Formula, Space group, Case, Method, Remark, Result
hcp cadmium, -, -, DFT (LDA), doubtful, Fermi-surface average of vF 14.23 10⁵ m/s
beta-Pd3Mg, -, -, PBEsol+SOC, doubtful, Fermi-surface average of vF 3.398 10⁵ m/s
L12 Pd3La, -, -3% isotropic strain within the (001) plane, DFT-r2SCAN, -, Fermi-surface average of vF 7.725 10⁵ m/s; strain energy 21.34 meV/atom; average in-plane stress (tensile positive) -6.484 GPa
Al2Ir, P4/mmm, -, DFT-PBEsol, doubtful, Fermi-surface average of vF 8.503 10⁵ m/s
YbSi, "Cmcm, orthorhombic", under uniaxial strain of -0.8% in the [100] direction, WC, -, Fermi-surface average of vF 0.733 10⁵ m/s
Se, C2/m, at 1 GPa, DFT (LDA), -, Fermi-surface average of vF 5.634 10⁵ m/s
CoCu2, Fm-3m, -, DFT-PBEsol, -, Fermi-surface average of vF 1.521 10⁵ m/s; spin polarisation of the electronic states near the Fermi level -79.22 %; largest atomic spin magnetic moment 1.442 Bohr magnetons
ordered Si0.5Sn0.5, "P63/mmc, hexagonal", -, DFT-PBEsol, doubtful, Fermi-surface average of vF 9.868 10⁵ m/s; total energy with respect to the P-3m1 structure 98.57 meV/atom
rock-salt silver fluoride, -, -, DFT (LDA), -, Fermi-surface average of vF 2.239 10⁵ m/s
Bi2NdLa, "R-3m, rhombohedral", -3% isotropic strain within the (0001) plane, DFT-PBE, -, Fermi-surface average of vF 1.432 10⁵ m/s; largest atomic spin magnetic moment 3.056 Bohr magnetons; strain energy 3.381 meV/atom; average in-plane stress (tensile positive) -2.026 GPa
InSn3, Fm-3m, "+1.6% uniaxial strain along [111], other dimensions held", DFT (LDA), doubtful, Fermi-surface average of vF 10.64 10⁵ m/s
SnTl2Ca, "P4/mmm, tetragonal", -, AM05, doubtful, Fermi-surface average of vF 7.075 10⁵ m/s
hcp magnesium, -, P = 4 GPa, DFT-r2SCAN, doubtful, Fermi-surface average of vF 9.114 10⁵ m/s
BiCuAgPd, "P3m1, trigonal", lattice fixed to that of PdAgCuIn, DFT (LDA), doubtful, Fermi-surface average of vF 7.779 10⁵ m/s
TiMoN2, P-3m1, on the lattice of ZrMoN2, DFT-PBE, -, Fermi-surface average of vF 3.172 10⁵ m/s
L12 AuNi3, -, -, DFT (LDA), doubtful, Fermi-surface average of vF 1.887 10⁵ m/s